DFT results

According to scalar-relativistic CCSD(T), an isolated pair of neutral Y and Ag atoms (lowest electronic state found, head-on collision, by centre-of-mass energy) (remark: not checked against measurements; less sure, as one determinant describes the pair poorly) has a distance of closest approach (at 30 eV) of 1.437 Å.